Simulation summary

Ba2O(O2) (space group #12)
functional: r²SCAN+rVV10
K_0: 72 GPa